* Mn5GeB2 in I4/mcm, (001) surface, ending in half a plane of Ge over 2 Mn: DFT-r2SCAN mean in-plane tensile surface stress 1.3 N/m
* Rh5B4 (rhodium boride) in P63/mmc, (10-11) facet, outermost layer Rh, subsurface Rh (out of RhB), B, B, B (out of RhB), Rh, B and Rh: DFT-r2SCAN mean in-plane tensile surface stress 4.3 N/m
* NdMgSn in I4/mmm, (101) surface, ending in half a plane of Mg over Nd: DFT-r2SCAN mean in-plane tensile surface stress 0.5 N/m
* Eu2Os3B5 (europium osmium boride) in C2, (100) facet, outermost layer Eu, subsurface B: DFT-r2SCAN mean in-plane tensile surface stress 0.5 N/m
* (011)-oriented LiB13C2 surface in Imma, outermost layer Li, subsurface 2 B: DFT-r2SCAN mean in-plane tensile surface stress -1.5 N/m
* BaNiCo3O8 (barium nickel cobalt oxide) in R-3m, (0001) facet, outermost layer half a layer of Ba, subsurface 4 O: DFT-r2SCAN mean in-plane tensile surface stress -0.2 N/m
* Y-Pd-Au compound YPdAu2 in Pmmn, (010) facet, outermost layer half a layer of Au, subsurface YPd: DFT-r2SCAN mean in-plane tensile surface stress 2.5 N/m
* Hf5TiN6 in C2/m, (131) surface, ending in Hf5TiN6 over Hf5TiN6: DFT-r2SCAN mean in-plane tensile surface stress 4.5 N/m
* Hf in P6/mmm, (0001) surface, ending in half a plane of Hf over 2 Hf: DFT-r2SCAN mean in-plane tensile surface stress 1.2 N/m
* SrCdGe in Pnma, (001) surface, ending in Sr over Ge: DFT-r2SCAN mean in-plane tensile surface stress 1.1 N/m
* ZnTi3N2 (zinc titanium nitride) in P63/mmc, (10-10) facet, outermost layer 0.5 Zn (out of ZnTi), subsurface Ti (out of TiN), N (out of TiN), Zn0.5Ti (out of ZnTi) and TiN: DFT-r2SCAN mean in-plane tensile surface stress 1.3 N/m
* (110)-oriented calcium pyroniobate surface in Cmc21, outermost layer O, subsurface Nb and O: DFT-r2SCAN mean in-plane tensile surface stress 1.3 N/m
* LaIr2GaP (lanthanum iridium gallium phosphide) in P4/nmm, (112) facet, outermost layer P, subsurface Ir: DFT-r2SCAN mean in-plane tensile surface stress 2.4 N/m
* (11-21)-oriented tantalum digermanide surface in P6222, outermost layer TaGe2, subsurface TaGe2 and TaGe2: DFT-r2SCAN mean in-plane tensile surface stress 1.6 N/m
* Ba2TiAs3 (barium titanium arsenide) in Cmcm, (110) facet, outermost layer Ba, subsurface As: r2SCAN+rVV10 mean in-plane tensile surface stress 1.1 N/m
* TiGe (titanium germanide) in Pnma, (001) facet, outermost layer Ti, subsurface Ge: DFT-r2SCAN mean in-plane tensile surface stress 1.8 N/m
* (111)-oriented fcc gold surface, outermost layer Au, subsurface Au: DFT-r2SCAN mean in-plane tensile surface stress 3.5 N/m
* Sr-Ca-La-Au compound SrCa2LaAu4 in R-3m, (01-12) facet, outermost layer half a layer of Ca, subsurface 2 Au: DFT-r2SCAN mean in-plane tensile surface stress 0.5 N/m
* La11V4O26 (lanthanum vanadium oxide) in P-1, (11-2) facet, outermost layer 6 O, subsurface 2 O: DFT-r2SCAN mean in-plane tensile surface stress 1.1 N/m
* SrNi2As2 (strontium nickel arsenide) in I4/mmm, (101) facet, outermost layer As, subsurface Ni: DFT-r2SCAN mean in-plane tensile surface stress 1.5 N/m
* Fe3Rh4Zn in R-3m, (11-20) surface, ending in Fe3Rh4Zn over Fe3Rh4Zn: DFT-r2SCAN mean in-plane tensile surface stress 2.4 N/m
* ZrMnSi (zirconium manganese silicide) in Pnma, (100) facet, outermost layer Zr, subsurface Mn: DFT-r2SCAN mean in-plane tensile surface stress 0.7 N/m
* Y4Co2InGe4 (yttrium cobalt indium germanide) in C2/m, (201) facet, outermost layer Y, subsurface Ge: DFT-r2SCAN mean in-plane tensile surface stress 1.0 N/m
* (110)-oriented Heusler Co2TiAl surface, outermost layer Co2TiAl, subsurface Co2TiAl: DFT-r2SCAN mean in-plane tensile surface stress 1.9 N/m
* Sr-Rh-Ga compound SrRh2Ga2 in Fddd, (001) facet, outermost layer Rh, subsurface SrGa2: DFT-r2SCAN mean in-plane tensile surface stress 0.6 N/m
* Sc-Ir-Ag compound Sc3IrAg2 in Cmmm, (010) facet, outermost layer Sc2IrAg, subsurface Sc2Ag2: DFT-r2SCAN mean in-plane tensile surface stress 1.9 N/m
* YMnSe3 in Pnma, (101) surface, ending in Se over Y: DFT-r2SCAN mean in-plane tensile surface stress 0.9 N/m
* PrOs4B4 (praseodymium osmium boride) in P42/n, (110) facet, outermost layer half a layer of Pr, subsurface B: DFT-r2SCAN mean in-plane tensile surface stress 0.5 N/m
* ScCo6Ge6 (scandium cobalt germanide) in P-62m, (0001) facet, outermost layer half a layer of Ge, subsurface Ge: DFT-r2SCAN mean in-plane tensile surface stress 1.8 N/m
* (110)-oriented beta-triboron silicide surface, outermost layer half a layer of B, subsurface Si and 2 B: DFT-r2SCAN mean in-plane tensile surface stress 1.0 N/m
* (110)-oriented L12-ordered CuAu3 surface, outermost layer half a layer of CuAu, subsurface 2 Au: DFT-r2SCAN mean in-plane tensile surface stress 1.9 N/m
* Sr-Pt-Cd compound Sr2Pt2Cd in Immm, (011) facet, outermost layer half a layer of Cd, subsurface Pt: DFT-r2SCAN mean in-plane tensile surface stress 0.6 N/m